Calculated properties

OFR2 gives PtAl3Mo2W2 (Cmm2) a theoretical band gap of 0.0 eV.
HSE03 gives HfTiNb8 (Cmmm) (+4.5% biaxial strain in the (010) plane) a theoretical band gap of 0.0 eV.